According to GW (G0W0 from r2SCAN), Ba2CuO2F (R-3m, #166) has a theoretical direct gap Eg,dir of 3.675 eV.

According to vdW-DF-cx, Pt5Al3 (Cmmm, #65) has a DOS near EF (about ±0.2 eV) of 0.311 states/eV per atom.

At the DD-PBE0 level, Ba2AsPS6 (R3, #146) shows a theoretical energy gap of 2.8 eV.

At the EV93 level, NaHSe (P21/m, #11) shows a theoretical direct gap Eg,dir of 3.248 eV.

At the hybrid DFT (HSE06) level, K2NaSb (F-43m, #216) shows a theoretical energy gap of 1.3 eV.

At the DFT (PBEsol) level, Sc3S2 (R-3m, #166) shows a lowest ω_opt(Γ) (< 0 if imaginary) of 134.1 cm⁻¹.

At the hybrid DFT (HSE06) level, Cd5SSeTe3 (R3m, #160) (lattice parameters set to Hg5SSeTe3 values) shows a theoretical direct gap Eg,dir of 0.990 eV.

According to DFT-LDA, LiSrP (P4/nmm, #129) has an elastic Debye temperature θD of 396.6 K.

According to DFT (PBEsol), Hg2Cu3S5 (R3m, #160) has a DOS near EF (about ±0.2 eV) of 0.633 states/eV per atom.

According to GFN1-xTB (tight binding), Ge2Si2C (R3m) has a mean atomic volume of 18 A^3/atom.

At the PET-OMat-S (machine-learned potential) level, Li2Al2SeS3 (C2, #5) shows a formation enthalpy of -1.2 eV/atom.

At the hybrid DFT (HSE06) level, TiV2C (Cmcm, #63) (remark: without LO-TO splitting) shows an ω_max(Γ) of 565 cm⁻¹.

At the DFT (r2SCAN) level, Cd2Be2S3Se (R3m, #160) shows a mean atomic volume of 20 A^3/atom.

According to DFT (r2SCAN), SiSn (Pmma) (+3.6% biaxial strain in the (001) plane) has a longest Si bond length in the first coordination shell of 2.637 Å and a lattice strain Δd/d0 of the (001) planes of -2.970 %.

According to hybrid DFT (HSE06), Ca6PtAg (Amm2, #38) (uniaxially strained by +0.75% along [010]) has a theoretical energy gap of 0.0 eV.

According to HISS, h-BN (P63/mmc, #194) (shear strain of +1.5% between the [11-20] and [1-100] directions) has a theoretical energy gap of 6.2 eV. Experimentally, unstrained BN (hexagonal, P63/mmc) has a band gap of 6.4 eV (approximate).

According to r2SCAN+D3(BJ)-ATM, CsIS2O (Cm, #8) has an average high-frequency dielectric constant of 4.522 and a long-wavelength refractive index n∞ averaged over polarisation directions of 2.127.

According to BEEF-vdW, NiAgIn4 (P4/mmm, #123) has a DOS near EF (about ±0.2 eV) of 0.446 states/eV per atom.

At the hybrid DFT (HSE06) level, Y2ScAlO6 (R-3, #148) shows a theoretical energy gap of 6.1 eV.

At the DD-RSH-CAM level, Zn4SSe3 (P3m1, #156) (at 1.5 GPa) shows a theoretical energy gap of 3.2 eV.

At the DFT (r2SCAN) level, Cu2PbGe3As6 (P1, #1) shows a DOS near EF (about ±0.4 eV) of 0.122 states/eV per atom, a largest normal-mode wavenumber at the simulation cell's Brillouin-zone center of 271.1 cm⁻¹ and a mixing enthalpy with respect to Cc CuGe2As3 and Cc CuPb2As3 of 12.85 meV/atom.

According to hybrid DFT (HSE06), Mg3ZnO4 (Pmm2, #25) (at 8 GPa) has a theoretical direct gap Eg,dir of 4.849 eV.

According to SevenNet-0 (machine-learned potential), CsLi2Sb (Amm2, #38) has a mean atomic volume of 32 A^3/atom.

According to DFT (r2SCAN), CdSe (Fm-3m, #225) (remark: doubtful) has a DOS near EF (about ±0.4 eV) of 0.244 states/eV per atom.